KLaHf2O6 (space group I-42m)
functional: LAK
volume: 13.8 Å³/atom